* Heusler AlRu₂Ta, (110)-oriented surface, slab thickness = 6.5 Å: PBEsol surface energy per unit area 2.94 J/m²
* IrPd2NiGe2 (P-4m2), (001) surface, 12.7 Å film: r²SCAN (remark: doubtful: it includes the strain energy of another functional's geometry) surface energy per unit area 1.35 J/m²
* BiPd₂SrP (I4mm, tetragonal), (110)-oriented surface, slab thickness = 4.4 Å: optB88-vdW (remark: doubtful: it includes the strain energy of another functional's geometry) surface energy per unit area 0.66 J/m²
* Al₄ZnPt (I422, tetragonal), (100)-oriented surface, slab thickness = 12.3 Å: LDA surface energy per unit area 1.32 J/m²
* tetragonal ZrOS (P4/nmm), (100) surface, 10.7 Å film: r²SCAN surface energy per unit area 0.97 J/m²
* Ag₃Pd (P-6m2, hexagonal), (11-20)-oriented surface, slab thickness = 4.2 Å: EAM (force field) surface energy per unit area 1.25 J/m²
* WNb₂CN₂ (Amm2, orthorhombic), (010)-oriented surface, slab thickness = 17.7 Å: PBEsol (remark: doubtful: it includes the strain energy of another functional's geometry) surface energy per unit area 3.41 J/m²
* In₃PAsSb (Imm2, orthorhombic), (100)-oriented surface, slab thickness = 8.7 Å: revPBE+D3(BJ) (remark: doubtful: it includes the strain energy of another functional's geometry) surface energy per unit area 0.73 J/m²
* WMoN2 (P3m1), (11-20) surface, 4.4 Å film: MACE-MPA-0 (machine-learned potential) surface energy per unit area 1.42 J/m²
* TiO2 (Pnma), (001) surface, 18.0 Å film: SCAN (remark: doubtful: it includes the strain energy of another functional's geometry) surface energy per unit area 0.86 J/m²; vs experiment: TiO2 (rutile, P42/mnm): mean surface energy = 2.2 J/m² (calorimetry)
* TiWO₄ (I-4m2, tetragonal), (100)-oriented surface, slab thickness = 7.8 Å: LDA surface energy per unit area 1.30 J/m²
* face-centered cubic gold, (001)-oriented surface, slab thickness = 22.4 Å: revPBE (remark: doubtful: it includes the strain energy of another functional's geometry) surface energy per unit area 0.57 J/m²; vs experiment: Au (fcc, Fm-3m): mean surface energy = 1.4 J/m² (solid surface tension)
* CuNiCo₂ (I4/mmm, tetragonal), (100)-oriented surface, slab thickness = 5.1 Å: PBE (remark: doubtful: it includes the strain energy of another functional's geometry) surface energy per unit area 2.12 J/m²
* BaNCSCl (P2₁/m, monoclinic), (010)-oriented surface, slab thickness = 6.9 Å: PBE (remark: doubtful: it includes the strain energy of another functional's geometry) surface energy per unit area 0.26 J/m²
* ordered Zr₀.₅Ti₀.₅Si (P2₁/m, monoclinic), (010)-oriented surface, slab thickness = 7.4 Å: LDA surface energy per unit area 2.20 J/m²
* eta-Ni₃Ti (P6₃/mmc, hexagonal), (0001)-oriented surface, slab thickness = 10.4 Å: MACE-MPA-0 (machine-learned potential) surface energy per unit area 1.96 J/m²
* WZ indium monophosphide, (10-10)-oriented surface, slab thickness = 3.6 Å: PBE surface energy per unit area 0.41 J/m²; vs experiment: InP (F-43m): surface energy = 0.86 J/m² ((110) face, fracture surface energy)
* monoclinic AlGaO₃, (100)-oriented surface, slab thickness = 11.7 Å: PBE (remark: doubtful: it includes the strain energy of another functional's geometry) surface energy per unit area 0.61 J/m²
* Mo₂WNb₂ (R-3m, rhombohedral), (0001)-oriented surface, slab thickness = 13.8 Å: PET-OMat-S (machine-learned potential) surface energy per unit area 3.13 J/m²
* PtRu (Pmn2₁, orthorhombic), (100)-oriented surface, slab thickness = 4.1 Å: PET-OMat-S (machine-learned potential) surface energy per unit area 2.32 J/m²
* InGaS3 (C2/m), (001) surface, 14.0 Å film: PBEsol surface energy per unit area 0.68 J/m²
* B2 ZnLa, (110)-oriented surface, slab thickness = 8.0 Å: r²SCAN (remark: doubtful: it includes the strain energy of another functional's geometry) surface energy per unit area 0.83 J/m²
* RhSn (P213), (001) surface, 5.1 Å film: PW91 (remark: doubtful: it includes the strain energy of another functional's geometry) surface energy per unit area 0.81 J/m²
* β-HgS (F-43m), (110) surface, 8.3 Å film: SevenNet-0 (machine-learned potential) surface energy per unit area 0.10 J/m²